Computed values

- HfZrO4 (Pc), Sc on Hf's site next to a vacancy of O, polar orthorhombic phase, Hf and Zr in alternate (001) planes, charge +2, spin 1/2, on the O site with 2 Hf and 1 Zr at a mean 2.11 Å, about C1 symmetry, nucleus: Sc with 6 O at 2.05 to 2.24 Å, part of the defect, 2.24 Å from the atom with the most spin: r2SCAN on HSE06 geometries (remark: transition-metal guests' couplings missed their lab check) isotropic component of the ⁴⁵Sc hyperfine interaction -10.5 MHz, anisotropic hyperfine constant b of ⁴⁵Sc (A∥ = a + 2b) 0.93 MHz
- a-InGaZnO4 surface at a coverage of 6.9 OH/nm², band of the antisymmetric Si-C stretch of CH3 bonded to Si (mixed with the rock of CH3 bonded to Si; skeletal bend at Si bonded to two C, N and O; one mode per cell) at the reacting site before the step O-H* + O-SiMe2(NMe2)* → (O)2SiMe2* + HNMe2 (earlier: SiMe2(NMe2)2 binds at O-H and loses NMe2 as HNMe2), 1.2 nm² per periodic cell: rev-vdW-DF2 (remark: not checked against measurements; one small patch, and a learned potential made the glass) out-of-plane IR intensity per cell 45 km/mol
- c-In2O3, Mg–N defect pair (Mg_{In}–N_{O}), Q = +2, S = 1, In site, CN 6, avg. d(In–O) = 2.19 Å, ~C1: hybrid DFT (HSE06) (remark: such values missed their lab check; not corrected for spin contamination) ZFS parameter D (spin-spin only) 35635 MHz, absolute value of the rhombic ZFS parameter E (spin-spin part) 231 MHz
- hydroxylated (0001) slab of wurtzite ZnO (bridging OH: 5.6 nm⁻²), surface Zn atom (bonded to 4 O; 1.3 Å below the adsorbate-free surface's top heavy atom; one of 3 alike) beside the adsorbed product of the step O-H* + InEt3 → O-InEt2* + C2H6, 0.92 nm⁻² coverage: HSE06 ΔSCF on r2SCAN+rVV10 geometries (remark: its lab check passed, but had no case like this; the slab has an unscreened polarization field; the slab's own field lowers the top's lines by roughly 0.2 eV against the substrate's; its calibration, in a metal, may not carry over; the product may have lower forms) Zn 2p3/2 core ionization energy (relative to the vacuum level of the surface with no adsorbate, calibrated using one experimental peak) 1024.72 eV
- a-HfO2 surface at a coverage of 6.7 OH/nm², band of the bend of OH bonded to two Hf (the 4th highest in wavenumber of 5 such; one mode per cell) at the reacting site after the step O-H* + O-HfCl3* → (O)2HfCl2* + HCl (earlier: HfCl4 binds at O-H and loses Cl as HCl), 1.2 nm² per periodic cell: rev-vdW-DF2 (remark: such values missed their lab check in r2SCAN+rVV10; one small patch, and a learned potential made the glass; the product may have lower forms) harm. freq. 740 cm⁻¹
- amorphous GeSe, reaction Ge-Se + CH3OH → Ge-OCH3 + H-Se of one molecule with one Ge-Se bond, mean over 3 typical bonds: PBE0-D3(BJ) on r2SCAN+rVV10 geometries (remark: barely checked against measurements; a learned potential made the glass; probably about 0.2 eV too low, to judge by coupled cluster on molecules; many such bonds gave no path; at some sites a higher saddle may lie on the way) transition-state energy above the molecule's lowest state beside the bond 2.28 eV
- Pca2_1 ZrO2 (010) slab in vacuum (2 cation layers), polar axis along c, 2 O per surface replaced by 2 F each, per 27 Å² cell: HSE06 on r2SCAN+rVV10 geometries (remark: not checked against measurements; it may have no barrier to the lower form; only metastable; the k-mesh can miss a band edge) ionisation energy I (mean of top and bottom faces) 11.27 eV, electron affinity E_vac − EC (avg. of both sides) 4.54 eV, calculated band gap (counting any surface states) 6.75 eV
- reaction AlCpI2* → AlI2* + (Cp)* on Al-terminated NiAl(100): rev-vdW-DF2 (remark: this method puts whole depositions too far uphill; an adsorbate's ring lies on the surface, and has nearly left its metal; an adsorbate has partly split) reaction energy with each species adsorbed separately -0.61 eV
- gaseous Co(NH2)(cod), name: amido(1,5-cyclooctadiene)cobalt: binary-encounter-Bethe (BEB) theory on Hartree-Fock orbitals with an ωB97M-V threshold (remark: not checked against measurements) ⟨σ_ion v⟩ for Maxwellian electrons at kT_e = 2 eV 1.2e-15 m³/s, ⟨σ_ion v⟩ for Maxwellian electrons at kT_e = 3 eV 6.5e-15 m³/s, ⟨σ_ion v⟩ for Maxwellian electrons at kT_e = 5 eV 3.4e-14 m³/s, ⟨σ_ion v⟩ for Maxwellian electrons at kT_e = 10 eV 1.6e-13 m³/s
- cubic Y2O3 (Ia-3), Al–Hf defect pair (Al_{Y}–Hf_{Y}), charge -1, on the Y site with 6 O at 2.25 to 2.33 Å and the Y site with 6 O at 2.28 Å, atom: Al with 2 O at 1.77 to 1.79 Å, part of the defect: HSE06 ΔSCF on r2SCAN geometries (remark: such values missed their lab check, which had only other elements) Al 2p BE shift referenced to the aluminum-on-yttrium defect with charge 0 -1.28 eV
- Ti/Rh(111) (single adatom, 3% biaxial tensile strain): RPBE (remark: not checked against measurements) hopping barrier along the easiest diffusion direction 0.281 eV
- bare Cu(111), band of the antisymmetric Cu-O stretch of O bonded to three Cu (2 modes per cell) at the reacting site after the step MoO2Cl2 → MoOCl2* + O*, 0.9 nm² cell: rev-vdW-DF2 (remark: such values missed their lab check in r2SCAN+rVV10; the product may have lower forms) intensity-weighted mean harmonic frequency 418 cm⁻¹
- the aqueous cleavage of the Zr-N bond of ZrF3-NH2 (a cluster model of the oxidised surface of a nitride of Zr) by F⁻, 3 further explicit waters, etchant at 1 mol/L, a path on which the metal first binds the new group: DLPNO-CCSD(T)/CBS//B3LYP-D4 plus ωB97M-V/SMD solvation (remark: this method missed its lab check; the metal has fewer neighbors than in many solids, so may react far more easily than its film; the metal may hold too few waters; ωB97M-V's barriers on metals are below measured ones) Gibbs free energy of activation ΔG‡ at 25 °C for the greatest climb from the reactants or any previously reached minimum 51.3 kJ mol⁻¹, log10 of the Eyring rate constant per bond (s⁻¹) at 25 °C and 1 M etchant 3.8
- HfF4 surface with (-111) orientation, ligand transfer F* + Hacac → acac* + HF, which hands acac to a top Hf atom (originally bonded to 6 F), 1.78 nm² slab cell: r2SCAN+rVV10 bond distance of the new O–Hf bond in the final state 2.04 angstrom
- the aqueous cleavage of the In-O bond of In(OH)2(H2O)-OIn(OH)2(H2O) (a cluster model of In2O3) by water, 3 further explicit waters, in pure water, hydrolysis: ωB97M-V/SMD//B3LYP-D4 (remark: this method missed its lab check; the change with temperature is unreliable; the metal has fewer neighbors than in many solids, so may react far more easily than its film; the metal may hold too few waters; ωB97M-V's barriers on metals are below measured ones; forms with a further bridge, which can be much lower, were left out) Gibbs free energy of activation ΔG‡ at 80 °C for the greatest climb from the reactants or any previously reached minimum 32.9 kJ mol⁻¹, log10(k_Eyring/s⁻¹) per bond at 80 °C in pure water 8.0, Gibbs free energy of activation ΔG‡ at 160 °C for the greatest climb from the reactants or any previously reached minimum 34.9 kJ mol⁻¹, log10(k_Eyring/s⁻¹) per bond at 160 °C in pure water 8.7
- hexagonal Ti2AlC (P63/mmc), Hf-for-Ti substitution: RPBE on r2SCAN geometries (remark: not checked against measurements) solution energy of Hf relative to bulk Hf and bulk Ti 0.26 eV
- α-cristobalite SiO2(101) with a single-silanol density of 4.9 nm⁻², band of the symmetric C-H stretch of CH2 bonded to C and N (mixed with the symmetric C-H stretch of CH3 bonded to C; one mode per cell) at the reacting site after the step O-H* + SiMe3(NEt2) → O-SiMe2(NEt2)* + CH4, 1.6 nm² per periodic cell: DFT-PBEsol (remark: the product may have lower forms) average interatomic distance in the bonds that stretch 1.105 angstrom
- aqueous cleavage of the Ge-Si bond of Ge(OH)-Si at a corner of a ten-atom cage cut from silicon and capped with H, as on a (111) face, with Si elsewhere (a cluster model of SiGe) by water, direct reaction in pure water with 3 more waters included explicitly, no intermediate adduct: LC-ωPBE-D3(BJ)/SMD//B3LYP-D4 (remark: this method missed its lab check; the change with temperature is unreliable; ωB97M-V's barriers for Ge and SiGe are far above those from measured etch rates) log10(k_Eyring/s⁻¹) per bond at 80 °C in pure water -12.9, log10(k_Eyring/s⁻¹) per bond at 160 °C in pure water -9.7
- Al-terminated D0₂₃-ZrAl3(110) with adsorbed Al(CH3CH(CH2)CH3)Cl2: detailed balance with unit sticking on RPBE//rev-vdW-DF2 (remark: the same calculation in rev-vdW-DF2 missed its lab check on binding energies) base-10 logarithm of the desorption rate constant in s⁻¹ at 200 °C 8.7, base-10 logarithm of the desorption rate constant in s⁻¹ at 300 °C 10.3, base-10 logarithm of the desorption rate constant in s⁻¹ at 400 °C 11.4
- a-HfOF2, reaction Hf* + 4 F* + SiI4(g) → Hf vacancy + HfF3I(g) + SiFI3(g) at a top Hf atom (originally bonded to 6 F), 1.39 nm² slab cell: rev-vdW-DF2//r2SCAN+rVV10 (remark: r2SCAN+rVV10 missed its lab check on which materials etch; one site of one small amorphous model) overall reaction energy per removed atom 2.11 eV
- gas-phase ligand-transfer reaction leading from MoCl5 + Al(N(CH3)2)3 to Mo(N(CH3)2)Cl4 + Al(N(CH3)2)2Cl: PBE0-D3(BJ)//ωB97X-D3(BJ) (remark: not checked against measurements) ΔrH(298 K) -122.1 kJ mol⁻¹
- cubic PtAl2 (Fm-3m), unsupported 0.42-nm-thick nanosheet with (110) faces, made, 2-layer slab at 300 K, current in the [1-10] direction: DFT (r2SCAN) (remark: not checked against measurements) ballistic conductance per unit width for a Fermi level shift of -0.2 eV 4.86 G₀/nm, ballistic conductance per unit width for a Fermi level shift of -0.1 eV 4.58 G₀/nm, ballistic conductance per unit width for a Fermi level shift of +0.1 eV 5.42 G₀/nm, ballistic conductance per unit width for a Fermi level shift of +0.2 eV 4.68 G₀/nm
- a-InGaO (In:Ga = 1:1), Ga atom (bonded to 5 O; 3.31 Å from the defect) at interstitial H (charge -1; as H on metal; nearest metals Ga at 1.6 Å, In at 2.0 Å, Ga at 2.7 Å, In at 2.7 Å and Ga at 3.3 Å): LAK on r2SCAN geometries (remark: such values missed their lab check; a learned potential made the glass; usually not the lowest form at this charge) ⁷¹Ga quadrupolar coupling constant C_Q 12.0 MHz
- bare (111)-oriented iridium surface, ordered monolayer of the sulfonic acid C18H38O3S (R-SO3H → RSO3* + ½ H2, R = octadecyl), grafting density 3.93 molecules/nm², 1 per simulation cell: BEEF-vdW on rev-vdW-DF2 geometries (remark: not checked against measurements; a thicker slab probably binds a little more strongly) energy change per molecule on reaction of the gas with the uncoated surface (negative if energy is released) -1.74 eV